Relaxed structures from a DFT study of interstitial C near the interface of Al2O3 on 4H-SiC(0001)

They can include metastable forms and reference structures, such as a clean host or a free molecule. Learned potentials proposed many of the starting structures, and made any amorphous part.

A periodic cell (Al50C76H4O81Si75, charge -3, net moment 1 μB), relaxed in r2SCAN:
286
Lattice="11.0974 0 0 -0.4268 11.0892 0 0.2194 0.2714 24.2736" pbc="T T T"
C 8.169 0.787 0.163
C 2.226 2.304 0.25
C 10.321 3.097 0.207
C 7.301 3.741 0.234
C 4.278 4.45 0.196
C 6.481 6.657 0.22
C 0.443 8.205 0.191
C 0.025 0.11 0.288
C 5.18 1.489 0.307
C 3.456 7.516 0.295
C 8.677 8.913 0.296
C 5.583 9.603 0.283
C 2.627 10.334 0.266
C 1.295 5.232 0.382
C 9.453 5.979 0.439
Si 6.482 0.249 0.819
Si 3.464 0.962 0.832
Si 0.469 1.847 0.827
Si 8.602 2.513 0.783
Si 5.591 3.245 0.828
Si 4.739 6.19 0.768
Si 1.718 7.013 0.845
Si 6.889 8.395 0.823
Si 0.913 9.911 0.831
Si 7.72 5.443 0.898
Si 8.995 10.685 0.89
Si 2.631 4.013 0.963
Si 10.701 4.736 1.045
Si 9.92 7.698 0.982
Si 3.902 9.199 0.978
C 8.593 2.514 2.733
C 4.732 6.213 2.721
C 6.456 0.286 2.752
C 3.455 1.035 2.758
C 0.487 1.799 2.756
C 5.59 3.252 2.75
C 2.605 4.002 2.826
C 7.721 5.461 2.797
C 1.748 6.96 2.772
C 9.879 7.694 2.849
C 6.901 8.417 2.751
C 3.894 9.176 2.848
C 0.884 9.916 2.764
C 9 10.652 2.79
C 10.71 4.733 2.885
Si 1.751 0.546 3.38
Si 9.864 1.293 3.382
Si 6.88 2.015 3.362
Si 3.894 2.752 3.396
Si 0.902 3.495 3.443
Si 8.987 4.224 3.426
Si 6.005 4.977 3.384
Si 3.039 5.74 3.397
Si 8.156 7.189 3.414
Si 5.179 7.929 3.387
Si 2.172 8.688 3.409
Si 10.289 9.432 3.416
Si 7.297 10.149 3.394
Si 4.32 10.904 3.405
Si 0.058 6.469 3.452
C 1.746 0.541 5.293
C 9.858 1.29 5.295
C 6.868 2.018 5.282
C 3.884 2.757 5.303
C 0.899 3.495 5.33
C 8.994 4.233 5.321
C 6.006 4.98 5.294
C 3.031 5.725 5.305
C 0.048 6.458 5.338
C 8.149 7.194 5.315
C 5.169 7.927 5.301
C 2.17 8.673 5.314
C 10.284 9.423 5.314
C 7.292 10.147 5.3
C 4.308 10.899 5.307
Si 6.441 0.293 5.916
Si 3.451 1.034 5.92
Si 0.469 1.766 5.926
Si 8.566 2.509 5.923
Si 5.592 3.253 5.914
Si 2.608 3.994 5.928
Si 10.709 4.728 5.938
Si 7.714 5.469 5.927
Si 4.736 6.21 5.932
Si 1.754 6.95 5.944
Si 9.857 7.696 5.931
Si 6.867 8.426 5.933
Si 3.885 9.167 5.923
Si 0.894 9.907 5.927
Si 9 10.651 5.919
C 6.43 0.287 7.807
C 3.445 1.032 7.811
C 0.466 1.761 7.816
C 8.553 2.508 7.816
C 5.587 3.257 7.809
C 2.602 3.992 7.822
C 10.705 4.723 7.823
C 7.716 5.472 7.813
C 4.731 6.208 7.829
C 1.75 6.938 7.834
C 9.854 7.694 7.811
C 6.86 8.427 7.824
C 3.878 9.164 7.828
C 0.894 9.893 7.818
C 8.996 10.649 7.81
Si 8.127 0.776 8.441
Si 5.157 1.53 8.431
Si 2.174 2.267 8.445
Si 10.267 2.988 8.429
Si 9.424 5.972 8.442
Si 8.568 8.922 8.448
Si 10.711 11.119 8.444
Si 7.284 3.761 8.463
Si 4.308 4.481 8.46
Si 1.315 5.213 8.463
Si 6.442 6.698 8.464
Si 3.453 7.44 8.47
Si 0.464 8.165 8.456
Si 5.583 9.656 8.473
Si 2.594 10.397 8.456
C 8.105 0.767 10.332
C 5.146 1.537 10.3
C 10.249 2.97 10.303
C 9.434 5.983 10.309
C 6.445 6.694 10.347
C 8.566 8.926 10.324
C 10.716 11.099 10.334
C 2.172 2.271 10.351
C 7.279 3.776 10.379
C 4.296 4.476 10.363
C 1.304 5.197 10.369
C 3.442 7.437 10.373
C 0.469 8.145 10.35
C 5.575 9.654 10.389
C 2.587 10.4 10.359
Si 3.453 1.043 10.943
Si 0.452 1.752 10.903
Si 8.532 2.49 10.89
Si 10.663 4.706 10.939
Si 8.984 10.643 10.934
Si 6.391 0.304 10.984
Si 5.571 3.244 10.985
Si 2.588 3.992 10.975
Si 7.759 5.518 11.022
Si 4.746 6.207 10.969
Si 1.738 6.906 10.989
Si 9.845 7.7 10.962
Si 6.869 8.413 11.007
Si 3.867 9.163 10.99
Si 0.892 9.856 10.975
H 0.478 1.727 12.377
O 8.409 2.428 12.539
O 10.531 4.609 12.514
H 4.731 6.186 12.457
O 6.192 0.434 12.624
O 3.539 1.103 12.606
O 5.513 3.126 12.64
O 7.972 5.667 12.645
O 9.76 7.851 12.611
O 6.935 8.281 12.6
O 3.767 9.275 12.635
O 0.889 9.624 12.623
O 9.061 10.726 12.558
O 2.662 4.003 12.651
O 1.829 6.861 12.651
Al 9.254 4.08 13.63
Al 8.117 7.385 13.558
Al 4.261 10.907 13.556
Al 6.86 2.248 13.682
Al 3.709 2.761 13.688
Al 2.07 8.481 13.717
Al 9.593 0.993 13.788
Al 10.274 9.331 13.76
Al 2.463 5.445 13.983
O 10.279 2.61 14.142
O 10.585 11.089 14.366
O 7.633 3.694 14.531
O 7.974 0.957 14.601
O 4.927 1.728 14.619
O 8.781 8.829 14.638
O 2.745 10.231 14.583
O 2.041 1.936 14.699
O 2.968 7.098 14.72
O 3.784 4.315 14.769
O 0.531 8.552 14.821
Al 1.212 11.236 14.797
O 9.6 5.273 14.933
Al 0.626 3.018 15.048
O 1.089 4.764 14.997
O 5.245 10.349 15.075
O 7.444 6.795 15.155
Al 7.764 5.098 15.657
Al 6.739 11.078 15.806
Al 10.905 5.81 16.032
Al 3.958 9.596 16.078
Al 8.151 8.21 16.188
Al 4.765 1.379 16.33
Al 4.389 4.4 16.422
Al 3.059 7.167 16.492
O 0.831 10.76 16.471
O 10.981 2.514 16.629
O 6.159 4.377 16.642
O 9.892 7.476 16.748
Al 0.533 8.447 16.681
O 6.437 1.375 16.842
O 1.258 6.762 16.801
O 4.695 8.005 16.808
O 2.444 8.871 16.816
O 7.354 9.827 16.861
O 3.624 11.069 17.047
O 4.102 2.785 17.201
O 8.706 5.014 17.187
O 3.361 5.565 17.285
Al 0.37 0.987 17.393
Al 6.705 2.986 17.677
Al 9.849 3.623 17.709
O 0.022 4.918 17.664
O 7.44 7.418 17.721
Al 2.05 10.529 17.811
O 8.332 2.767 18.141
O 1.921 1.182 18.215
Al 1.68 5.463 18.196
Al 8.902 6.492 18.206
Al 5.787 7.774 18.214
C 9.838 10.852 18.246
O 9.013 0.361 18.404
O 0.634 8.934 18.506
Al 3.115 2.361 18.629
Al 7.179 10.401 18.816
O 2.116 3.802 18.968
O 5.657 9.445 18.964
O 10.378 2.772 19.232
O 6.094 3.519 19.338
Al 10.036 9.163 19.276
O 9.852 7.348 19.444
O 2.62 10.082 19.389
Al 8.864 1.71 19.55
O 5.562 6.408 19.457
O 7.012 0.93 19.705
O 8.333 5.474 19.674
O 1.644 6.535 19.657
Al 1.89 8.387 19.768
O 8.232 9.369 19.812
O 4.073 1.556 19.878
Al 6.661 5.104 19.908
O 3.683 8.049 19.942
Al 4.223 9.756 19.934
Al 0.755 3.228 19.968
Al 5.816 2.125 20.497
O 1.31 1.87 20.851
Al 9.415 6.316 20.904
Al 4.493 6.868 20.88
O 9.598 1.059 21.124
O 0.568 4.481 21.127
O 10.455 9.682 21.091
Al 1.471 6.049 21.431
Al 0.401 0.407 21.527
Al 3.012 1.64 21.526
Al 8.511 9.232 21.547
O 3.415 5.616 21.598
O 1.68 8.524 21.596
O 4.342 10.254 21.628
O 4.634 2.83 21.739
O 6.54 5.169 21.744
O 8.268 7.413 21.723
O 7.316 2.377 21.799
O 10.904 6.851 21.799
O 5.698 7.844 21.801
O 1.843 11.141 21.94
O 9.226 4.721 22.062
O 7.184 10.325 22.105
Al 8.319 0.913 22.394
Al 7.672 3.962 22.541
Al 6.874 6.786 22.544
Al 0.04 8.502 22.473
Al 3.914 4.176 22.631
Al 5.618 9.502 22.615
Al 2.764 9.767 22.6
Al 10.847 4.301 22.714
O 2.626 2.828 23.048
O 11.019 0.524 23.177
O 1.252 5.312 23.219
O 3.689 8.261 23.185
O 9.371 9.123 23.168
H 5.403 1.771 23.486
H 9.714 6.309 23.625

A periodic cell (Al50C76H4O81Si75, charge -3, net moment 1 μB), relaxed in r2SCAN:
286
Lattice="11.0974 0 0 -0.4268 11.0892 0 0.2194 0.2714 24.2736" pbc="T T T"
C 8.169 0.787 0.096
C 0.075 0.072 0.214
C 7.289 3.731 0.235
C 4.271 4.448 0.17
C 6.489 6.654 0.217
C 0.431 8.218 0.204
C 5.582 9.614 0.2
C 5.168 1.505 0.309
C 2.257 2.312 0.333
C 10.28 3.096 0.287
C 1.269 5.202 0.316
C 3.432 7.513 0.275
C 8.667 8.917 0.253
C 2.582 10.447 0.338
C 9.444 5.984 0.425
Si 4.74 6.182 0.742
Si 6.48 0.258 0.779
Si 0.44 1.859 0.814
Si 8.59 2.516 0.789
Si 5.584 3.263 0.822
Si 1.689 6.997 0.807
Si 6.887 8.393 0.785
Si 8.999 10.684 0.798
Si 7.722 5.438 0.888
Si 3.917 9.196 0.915
Si 0.873 9.88 0.9
Si 3.5 1.049 0.988
Si 2.631 4.048 0.957
Si 10.68 4.732 1.02
Si 9.907 7.697 0.959
C 6.462 0.29 2.721
C 0.495 1.784 2.74
C 8.581 2.507 2.737
C 5.587 3.259 2.75
C 4.733 6.219 2.704
C 1.744 6.951 2.747
C 6.902 8.429 2.718
C 9.026 10.665 2.725
C 3.473 1.046 2.84
C 2.608 4.012 2.823
C 7.724 5.461 2.789
C 9.873 7.7 2.832
C 3.888 9.191 2.794
C 0.899 9.914 2.79
C 10.713 4.741 2.872
Si 1.753 0.548 3.405
Si 9.865 1.296 3.367
Si 6.878 2.019 3.361
Si 3.902 2.78 3.424
Si 0.902 3.503 3.427
Si 8.992 4.225 3.416
Si 6.009 4.984 3.377
Si 3.039 5.746 3.39
Si 0.054 6.469 3.44
Si 8.155 7.192 3.396
Si 5.181 7.935 3.356
Si 2.179 8.674 3.396
Si 10.287 9.431 3.404
Si 7.314 10.158 3.354
Si 4.34 10.899 3.411
C 1.751 0.547 5.3
C 9.864 1.292 5.281
C 6.868 2.021 5.279
C 3.892 2.771 5.316
C 0.905 3.498 5.318
C 9 4.237 5.313
C 6.012 4.985 5.288
C 3.036 5.732 5.299
C 0.052 6.466 5.327
C 8.151 7.199 5.297
C 5.171 7.934 5.274
C 2.18 8.674 5.298
C 10.286 9.429 5.298
C 7.304 10.154 5.269
C 4.32 10.895 5.303
Si 6.451 0.294 5.91
Si 3.461 1.04 5.92
Si 0.472 1.775 5.922
Si 8.571 2.513 5.916
Si 5.601 3.262 5.921
Si 2.612 4.004 5.931
Si 10.714 4.734 5.93
Si 7.72 5.474 5.92
Si 4.742 6.215 5.924
Si 1.757 6.953 5.938
Si 9.859 7.7 5.918
Si 6.872 8.432 5.912
Si 3.892 9.166 5.916
Si 0.899 9.908 5.917
Si 9.004 10.657 5.906
C 6.436 0.289 7.799
C 3.456 1.039 7.804
C 0.472 1.772 7.806
C 8.563 2.513 7.81
C 5.601 3.264 7.814
C 2.611 3.999 7.824
C 10.715 4.732 7.817
C 7.727 5.478 7.807
C 4.74 6.211 7.823
C 1.755 6.944 7.826
C 9.857 7.7 7.798
C 6.863 8.43 7.806
C 3.884 9.165 7.812
C 0.9 9.899 7.802
C 8.998 10.654 7.793
Si 8.13 0.781 8.434
Si 5.168 1.535 8.433
Si 2.182 2.273 8.442
Si 10.277 2.999 8.425
Si 9.433 5.98 8.44
Si 0.467 8.173 8.444
Si 8.57 8.926 8.433
Si 2.603 10.402 8.441
Si 10.713 11.129 8.423
Si 7.299 3.769 8.466
Si 4.32 4.483 8.47
Si 1.326 5.219 8.466
Si 6.451 6.701 8.46
Si 3.46 7.443 8.462
Si 5.587 9.656 8.464
C 8.103 0.772 10.324
C 5.158 1.542 10.3
C 2.18 2.276 10.346
C 10.263 2.986 10.301
C 9.448 5.996 10.31
C 6.456 6.693 10.347
C 0.472 8.164 10.334
C 8.563 8.931 10.307
C 2.597 10.409 10.332
C 10.711 11.116 10.304
C 7.306 3.784 10.384
C 4.318 4.47 10.382
C 1.323 5.202 10.373
C 3.45 7.438 10.357
C 5.573 9.647 10.373
Si 3.463 1.047 10.935
Si 0.458 1.759 10.892
Si 8.551 2.492 10.879
Si 10.681 4.724 10.941
Si 0.896 9.887 10.938
Si 8.982 10.649 10.905
Si 6.382 0.29 10.992
Si 5.608 3.236 11.01
Si 2.608 3.987 10.992
Si 7.779 5.531 11.038
Si 4.752 6.212 10.967
Si 1.742 6.925 10.976
Si 9.85 7.719 10.955
Si 6.866 8.416 11.001
Si 3.862 9.164 10.984
H 0.463 1.725 12.367
O 8.466 2.396 12.533
O 10.567 4.658 12.522
H 4.73 6.202 12.458
O 9.05 10.725 12.535
O 6.16 0.365 12.613
O 3.528 1.099 12.589
O 1.814 6.909 12.626
O 9.748 7.894 12.602
O 6.921 8.278 12.594
O 3.725 9.255 12.623
O 0.879 9.726 12.577
O 5.644 3.108 12.656
O 2.691 3.965 12.674
O 8.008 5.701 12.665
Al 8.11 7.428 13.582
Al 4.251 10.925 13.605
Al 9.541 1.06 13.743
Al 6.97 2.372 13.673
Al 9.348 4.176 13.694
Al 2.061 8.497 13.662
Al 10.174 9.431 13.685
Al 3.548 2.607 13.811
Al 2.552 5.35 14.011
O 10.272 2.649 14.164
O 10.482 11.153 14.367
O 7.92 1.021 14.573
O 7.727 3.78 14.555
O 8.727 8.88 14.62
O 2.732 10.168 14.589
O 4.759 1.577 14.694
O 2.006 1.768 14.676
O 2.916 7.021 14.726
O 0.5 8.785 14.725
O 3.796 4.207 14.843
Al 1.103 11.031 14.797
O 1.185 4.57 14.957
O 9.714 5.306 15.045
O 5.265 10.216 15.043
Al 0.646 2.839 15.08
O 7.557 6.831 15.231
Al 7.814 5.135 15.752
Al 6.628 11.151 15.753
Al 0.081 5.539 15.991
Al 3.935 9.518 16.046
Al 8.148 8.377 16.243
Al 4.628 1.425 16.469
Al 4.344 4.324 16.545
Al 2.833 7.128 16.504
O 0.617 10.638 16.523
O 0.957 6.923 16.565
Al 0.399 8.651 16.585
O 11.028 2.395 16.657
O 6.189 4.368 16.67
O 6.363 1.398 16.797
O 2.355 8.857 16.778
O 4.557 7.92 16.86
O 7.372 10.004 16.873
O 3.636 10.974 17.013
O 9.726 8.467 17.128
O 8.797 5.038 17.304
O 3.172 5.522 17.304
O 4.021 2.79 17.375
Al 0.326 0.915 17.533
Al 6.874 2.93 17.618
O 0.265 4.77 17.621
O 7.31 7.421 17.737
O 8.555 2.521 17.84
Al 10.005 3.575 17.755
Al 2.033 10.45 17.756
O 2.007 1.098 18.038
Al 5.643 7.753 18.26
Al 8.632 6.413 18.411
Al 1.781 5.202 18.497
O 9.757 11.261 18.535
O 0.624 9.075 18.569
Al 7.154 10.274 18.667
O 5.578 9.459 18.928
Al 9.961 8.96 18.977
Al 3.014 2.044 19.152
Al 9.136 1.457 19.307
O 10.441 2.77 19.308
O 6.345 3.473 19.259
O 2.192 3.666 19.331
O 2.761 10.018 19.273
O 7.438 0.774 19.429
O 9.889 7.152 19.391
O 4.663 1.207 19.573
O 5.388 6.431 19.554
O 1.743 6.605 19.639
O 8.241 9.254 19.565
Al 4.352 10.499 19.733
O 8.18 5.456 19.812
Al 1.872 8.488 19.8
Al 6.505 5.077 20.003
Al 0.776 3.007 20.333
Al 5.876 2.222 20.463
C 1.697 1.141 20.558
O 3.481 8.234 20.598
O 0.305 4.715 20.88
Al 9.607 6.157 20.946
O 10.221 9.59 20.929
O 9.537 1.009 21.112
Al 4.435 6.936 21.075
Al 11.136 0.237 21.165
O 4.745 3.201 21.361
Al 1.439 5.987 21.417
Al 8.52 9.13 21.374
O 1.427 9.101 21.491
O 4.539 10.357 21.502
O 3.336 5.638 21.673
O 8.378 7.348 21.686
O 7.239 2.312 21.776
O 6.53 5.185 21.825
O -0.056 6.999 21.822
O 5.788 7.864 21.864
O 7.26 10.295 21.954
O 0.587 2.573 22.094
O 9.235 4.642 22.126
Al 3.04 9.438 22.059
Al 8.244 0.894 22.311
Al 2.017 1.281 22.442
Al 7.651 3.928 22.536
Al 3.944 4.144 22.542
Al 6.975 6.783 22.547
Al 0.001 8.664 22.485
Al 5.746 9.564 22.503
Al 10.883 4.026 22.65
O 0.114 11.286 23.011
O 3.597 8.146 23.138
O 9.35 9.193 23.116
O 2.688 10.942 23.139
O 2.897 2.695 23.169
O 1.218 5.165 23.163
H 5.282 1.765 23.491
H 9.74 6.276 23.613

A periodic cell (Al50C76H4O81Si75, charge -4), relaxed in r2SCAN:
286
Lattice="11.0974 0 0 -0.4268 11.0892 0 0.2194 0.2714 24.2736" pbc="T T T"
C 8.176 0.786 0.109
C 0.081 0.045 0.231
C 7.315 3.745 0.233
C 4.319 4.493 0.207
C 6.485 6.685 0.165
C 3.484 7.554 0.244
C 0.45 8.236 0.173
C 5.575 9.652 0.207
C 5.188 1.546 0.336
C 10.303 3.118 0.293
C 1.289 5.24 0.327
C 8.657 8.923 0.253
C 2.615 10.526 0.279
C 2.252 2.396 0.351
C 9.463 6.002 0.414
Si 6.486 0.264 0.792
Si 0.465 1.856 0.763
Si 8.615 2.523 0.785
Si 5.619 3.297 0.849
Si 4.763 6.234 0.755
Si 1.728 7.043 0.761
Si 6.876 8.432 0.757
Si 9.009 10.685 0.82
Si 7.736 5.473 0.851
Si 9.926 7.721 0.933
Si 3.913 9.237 0.875
Si 0.912 9.904 0.854
Si 3.498 1.102 0.98
Si 2.654 4.1 0.982
Si 10.7 4.757 1.016
C 6.475 0.317 2.735
C 0.508 1.799 2.721
C 8.598 2.527 2.737
C 4.753 6.25 2.715
C 1.774 6.982 2.729
C 6.909 8.45 2.71
C 9.033 10.679 2.74
C 3.485 1.089 2.834
C 5.609 3.289 2.766
C 2.629 4.051 2.841
C 7.737 5.49 2.767
C 9.895 7.723 2.817
C 3.897 9.231 2.788
C 0.935 9.935 2.767
C 10.73 4.765 2.87
Si 5.19 7.973 3.347
Si 1.767 0.571 3.388
Si 9.884 1.314 3.358
Si 6.897 2.042 3.365
Si 3.918 2.814 3.429
Si 0.916 3.521 3.414
Si 9.007 4.252 3.401
Si 6.029 5.019 3.377
Si 3.057 5.784 3.393
Si 0.08 6.497 3.42
Si 8.171 7.221 3.376
Si 2.202 8.702 3.385
Si 10.314 9.453 3.384
Si 7.323 10.174 3.355
Si 4.35 10.928 3.404
C 1.767 0.569 5.293
C 9.88 1.314 5.279
C 6.884 2.044 5.285
C 3.908 2.796 5.322
C 0.921 3.518 5.313
C 9.014 4.26 5.306
C 6.029 5.01 5.291
C 3.052 5.758 5.304
C 0.071 6.489 5.316
C 8.166 7.221 5.287
C 5.183 7.96 5.274
C 2.195 8.696 5.296
C 10.306 9.451 5.287
C 7.316 10.175 5.272
C 4.331 10.923 5.303
Si 6.463 0.317 5.908
Si 3.474 1.063 5.918
Si 0.489 1.795 5.915
Si 8.588 2.536 5.91
Si 5.617 3.286 5.923
Si 2.626 4.029 5.929
Si 10.731 4.757 5.918
Si 7.738 5.499 5.913
Si 4.757 6.241 5.923
Si 1.772 6.978 5.935
Si 9.875 7.721 5.904
Si 6.885 8.452 5.905
Si 3.905 9.191 5.91
Si 0.916 9.931 5.907
Si 9.02 10.676 5.896
C 6.449 0.308 7.799
C 3.468 1.06 7.808
C 0.488 1.792 7.805
C 8.578 2.532 7.808
C 5.614 3.283 7.82
C 2.624 4.019 7.828
C 10.73 4.752 7.812
C 7.742 5.497 7.804
C 4.753 6.229 7.825
C 1.766 6.965 7.827
C 9.87 7.719 7.788
C 6.876 8.447 7.802
C 3.897 9.187 7.81
C 0.913 9.923 7.795
C 9.012 10.672 7.788
Si 8.144 0.798 8.428
Si 5.181 1.553 8.435
Si 2.195 2.294 8.446
Si 10.292 3.019 8.419
Si 9.448 5.999 8.434
Si 0.477 8.199 8.435
Si 8.582 8.943 8.425
Si 2.615 10.421 8.44
Si 10.727 11.148 8.419
Si 7.314 3.787 8.462
Si 4.332 4.502 8.477
Si 1.34 5.239 8.468
Si 6.464 6.718 8.456
Si 3.474 7.464 8.457
Si 5.6 9.673 8.46
C 8.115 0.786 10.321
C 5.169 1.554 10.306
C 10.278 3.004 10.295
C 9.462 6.01 10.307
C 6.467 6.705 10.342
C 3.463 7.457 10.349
C 0.475 8.194 10.318
C 8.572 8.944 10.301
C 2.607 10.424 10.333
C 10.721 11.134 10.303
C 2.192 2.293 10.354
C 7.32 3.797 10.379
C 4.329 4.482 10.399
C 1.338 5.222 10.381
C 5.588 9.659 10.369
Si 3.474 1.058 10.94
Si 0.468 1.775 10.891
Si 8.568 2.506 10.869
Si 10.696 4.74 10.942
Si 9.861 7.734 10.949
Si 0.905 9.907 10.948
Si 8.992 10.659 10.896
Si 6.393 0.298 10.994
Si 5.626 3.246 11.019
Si 2.618 4.002 11.014
Si 7.79 5.542 11.031
Si 4.761 6.23 10.97
Si 1.746 6.962 10.96
Si 6.878 8.425 10.999
Si 3.876 9.179 10.981
H 0.468 1.734 12.365
O 8.492 2.404 12.523
O 10.581 4.654 12.523
H 4.743 6.231 12.459
O 9.049 10.717 12.529
O 6.168 0.357 12.617
O 3.532 1.087 12.595
O 1.776 6.998 12.588
O 9.751 7.894 12.595
O 6.93 8.276 12.592
O 3.752 9.268 12.622
O 0.886 9.759 12.591
O 5.689 3.101 12.66
O 2.692 3.946 12.706
O 8.01 5.699 12.657
Al 8.099 7.398 13.588
Al 4.266 10.893 13.618
Al 9.547 1.033 13.739
Al 7.011 2.375 13.659
Al 9.376 4.149 13.698
Al 2.048 8.466 13.659
Al 10.145 9.401 13.695
Al 3.502 2.513 13.861
Al 2.57 5.219 14.111
O 10.283 2.614 14.155
O 10.45 11.11 14.394
O 7.925 1.012 14.56
O 7.754 3.762 14.563
O 8.713 8.834 14.628
O 2.743 10.098 14.618
O 4.72 1.489 14.723
O 1.978 1.681 14.691
O 2.88 6.906 14.719
O 0.501 8.774 14.731
Al 1.073 10.918 14.811
O 3.805 4.096 14.895
O 1.184 4.473 15.023
O 9.739 5.269 15.047
Al 0.628 2.755 15.112
O 5.273 10.197 15.068
O 7.561 6.776 15.23
Al 6.664 11.111 15.739
Al 7.864 5.101 15.776
Al 0.071 5.463 16.052
Al 3.943 9.456 16.056
Al 8.132 8.324 16.27
Al 4.655 1.325 16.496
Al 2.85 7.058 16.505
O 0.587 10.558 16.539
Al 4.366 4.235 16.598
O 0.963 6.857 16.567
Al 0.364 8.569 16.608
O 10.978 2.325 16.666
O 6.21 4.268 16.722
O 4.573 7.841 16.727
O 6.398 1.341 16.812
O 2.366 8.789 16.816
O 7.465 10.007 16.836
O 9.716 8.332 17.144
O 3.643 10.885 17.1
O 8.851 5.027 17.317
O 3.182 5.443 17.325
O 4.007 2.684 17.377
Al 0.272 0.843 17.548
Al 6.894 2.854 17.678
O 0.298 4.686 17.679
O 7.256 7.415 17.744
Al 1.975 10.355 17.801
Al 10.056 3.498 17.854
O 8.577 2.515 18.014
O 1.944 0.999 18.071
Al 5.473 7.69 18.285
Al 8.647 6.461 18.39
Al 1.821 5.077 18.549
O 9.685 11.139 18.483
O 0.669 8.998 18.556
Al 7.24 10.238 18.63
O 5.649 9.473 18.751
Al 3.037 1.91 19.114
Al 10.017 8.981 19.139
O 10.623 2.545 19.317
O 6.323 3.366 19.335
O 2.264 3.539 19.337
Al 9.197 1.333 19.404
O 5.527 6.18 19.424
O 9.887 7.157 19.427
O 2.732 10.024 19.39
O 7.413 0.743 19.475
O 4.74 1.154 19.469
O 3.765 7.827 19.462
Al 4.434 10.447 19.523
Al 2.002 8.271 19.646
O 8.259 9.251 19.612
O 1.671 6.461 19.695
O 8.274 5.399 19.79
Al 6.634 4.972 19.976
Al 6.014 2.003 20.433
Al 0.908 2.882 20.449
Al 4.422 6.836 20.716
C 2.037 1.109 20.794
O 0.495 4.545 20.983
Al 9.512 6.242 20.978
O 10.288 9.485 20.965
O 9.495 0.752 21.14
O 4.354 10.274 21.289
Al 2.478 10.411 21.321
O 1.677 8.826 21.382
Al 8.491 9.174 21.429
Al 1.399 5.965 21.471
Al 11.273 0.689 21.6
O 4.621 2.765 21.602
O 3.416 5.635 21.601
O 8.251 7.345 21.657
O 5.63 7.744 21.657
O 7.267 2.251 21.794
O 6.471 5.044 21.803
O 10.995 6.953 21.834
O 11.164 2.405 22.026
O 7.052 10.186 21.985
Al 3.201 1.698 22.15
O 9.233 4.68 22.104
Al 8.173 0.737 22.345
Al 0.054 8.697 22.406
Al 7.699 3.883 22.545
Al 6.831 6.763 22.47
Al 5.33 9.382 22.514
Al 10.851 3.996 22.638
Al 4.083 4.263 22.585
O 9.278 9.119 23.124
O 0.012 10.967 23.11
O 2.833 11.205 23.104
O 2.764 3.019 23.201
O 1.219 5.197 23.189
O 3.811 8.395 23.18
H 5.395 1.823 23.515
H 9.773 6.299 23.603
